DFT-HSE06 predicts that substitutional manganese on the gallium site complexed with an interstitial fluorine atom in α-GaN (charge -1, spin 2, about Cs symmetry, nucleus: Ga with 4 N at 1.96 to 2.01 Å and 1 F at 2.04 Å, 3.15 Å from the atom with the most spin, mean of 2 alike) has a C_Q(⁶⁹Ga) of 6.72 MHz, a quadrupolar asymmetry parameter η_Q of 0.22, a spin density integrated over the atom's Voronoi cell of 0.004 electrons, a s-projected spin magnetization within the atom's PAW sphere of 0.001 electrons and an integrated p spin density inside the atomic PAW sphere of 0.003 electrons.
DD-PBE0 on HSE06 geometries gives In on Ga's site next to a vacancy of Ga in β-Ga2O3 in C2/m (charge -2, spin 1/2, on the Ga site with 4 O at a mean 1.84 Å and the Ga site with 6 O at a mean 2.00 Å, about Cs symmetry, nucleus: Ga with 6 O at 1.91 to 2.11 Å, 1.97 Å from the atom with the most spin, mean of 2 alike) a C_Q(⁶⁹Ga) of 12.1 MHz and a spin density integrated over the atom's Voronoi cell of -0.007 electrons.